Calculated properties

MgCo2Si (P4/mmm), (100) surface, ending in half a plane of Co over MgSi / r²SCAN / shift of the outer Co atoms toward the vacuum, relative to the slab midplane -0.12 Å
antifluorite rubidium monoxide, (110) slab, Rb2O termination above Rb2O, from the bulk band edges / HSE / ionization potential (IP) 2.82 eV
monoclinic Co8Pt3 (C2/m), (010) slab, Co8Pt3 termination above Co8Pt3 / r²SCAN / atom-projected moment m of the Co atoms closest to the surface 2.13 Bohr magnetons / atom-projected moment m of the Pt atoms closest to the surface 0.38 Bohr magnetons
monoclinic CaLa2MoO6 (P21/c), (10-1) slab, O termination above O and O, from the bulk band edges / r²SCAN+U / ionization potential (IP) 3.90 eV
sapphire (aluminum oxide), Ge substitutional on Al neighboring a N substitutional on O / HSE (remark: Ge_Al–N_O(+4) may not be converged) / charge-state transition level (+4/+2) referenced to the VBM 0.51 eV / charge-state transition level (+4/+2) under the CBM 7.59 eV
tetragonal LaAu2Si2 (I4/mmm), (001) slab, half a layer of La termination above Si / r²SCAN / isotropic surface stress f (tensile positive) 0.2 N/m
InAlTe3 (Cc), In vacancy, in the growth that favours it most / r²SCAN+rVV10 with HSE06 band edges / formation energy E_f of the defect with charge +1 for a Fermi level at the top of the valence band 1.16 eV / formation energy E_f of the defect with charge -1 for a Fermi level at the top of the valence band 1.90 eV / formation energy E_f of the defect with charge -2 for a Fermi level at the top of the valence band 2.90 eV / formation energy E_f of the defect with charge -3 for a Fermi level at the top of the valence band 4.10 eV
cubic tin disulfide (Fd-3m), Co substitutional on Sn / r²SCAN with HSE06 band edges (remark: further charges may be stable) / N_unpaired (q = +2) 1 / N_unpaired (q = 0) 1 / N_unpaired (q = -1) 0.00
tetragonal In2AlSb3 (I-4m2), C substitutional on Sb, 4f (0, 0.5, 0.58), growth limit minimizing the defect's ΔH_f / r²SCAN+rVV10 with HSE06 band edges / energy of defect formation with the Fermi level at the gap centre 2.54 eV
monoclinic CuMg2InSe4 (Cm), (110) slab, Se termination above Mg, Se and In, from the bulk band edges / HSE / electron affinity (EA) 4.04 eV
cubic americium antimonide (Fm-3m) / r²SCAN+rVV10 / nearest-neighbour bond length d(Am–Sb) 3.17 Å
rhombohedral Sr3CaRhO6 (R-3c), (02-21) slab, O termination above O, SrCaO (out of SrCaO2) and O and, on the other side, O (out of SrCaO2) termination above Sr / r²SCAN / γ_avg 1.41 J/m² / average of the principal surface stresses (mean of both faces, tension positive) 0.1 N/m
tetragonal YIr4B4 (P42/n), neutral vacant B site, boron chemical potential at its upper limit / r²SCAN / ΔE_f 1.35 eV
orthorhombic LaPd2Ga (Pnma), neutral vacant Pd site, palladium chemical potential at its upper limit / r²SCAN / unrelaxed defect formation energy 1.82 eV / change in net magnetisation 0.0 Bohr magnetons
β-ditantalum nitride, Cu in dilute solid solution / r²SCAN (remark: it replaces Ta) / solution energy E_sol at solute saturation 2.14 eV / ΔV -1.5 Å³ per solute atom
Ga0.125B0.875N (P63/mmc), randomly mixed alloy / r²SCAN+rVV10 (remark: The cell didn't keep the structure that is given, since its atoms moved up to 1.2 Å from their sites, so its values are those of a distorted form) / E_mix 112.5 meV per atom / interaction parameter of mixing Ω_mix 2.058 eV per shared site / density ρ 2.66 g/cm^3 / excess volume relative to Vegard's law 9.3 %
cubic WBe22 (Fd-3m), (110) slab, half a layer of Be termination above 5 Be / r²SCAN / work function 4.41 eV
Mg2Mo3O8 (P63mc), Li on Mg's site, site 2b at 1/3 2/3 0 / DD-RSH-CAM (remark: further charges may be stable) / charge-state transition level (0/-1) referenced to the VBM 1.34 eV / charge-state transition level (0/-1) under the CBM 2.31 eV
monoclinic Bi4FeS7 (C2/m), (010) slab, Bi4FeS7 termination above Bi4FeS7 / r²SCAN / occupied surface-state level above the bulk VBM 0.28 eV / isotropic surface stress f (tensile positive) 0.1 N/m
La3Ta2N5S2 (I4/mmm), (001) surface, ending in S over La, from the bulk band edges / HSE / electron affinity (EA) 4.58 eV
orthorhombic BaCa2(CO3)2F2 (Cmcm), vacant F site / DD-RSH-CAM (remark: further charges may be stable) / charge-state transition level (+1/0) referenced to the VBM 7.40 eV / charge-state transition level (+1/0) under the CBM 2.53 eV / charge-state transition level (0/-1) referenced to the VBM 8.70 eV / charge-state transition level (0/-1) under the CBM 1.23 eV
Cr0.5Hf0.5N (Fm-3m), randomly mixed alloy / r²SCAN / mean absolute spin magnetic moment within Cr atomic spheres 2.39 Bohr magnetons
MgCdO2 (R-3m), (10-17) surface, ending in half a plane of Cd over O / r²SCAN / γ_surf 1.33 J/m²
trigonal ordered CuGa0.5Al0.5O2 (P-3m1), interchange of one Al atom and one Ga atom, charge: 0 / r²SCAN / energy required to interchange two atoms on nearby lattice sites -0.09 eV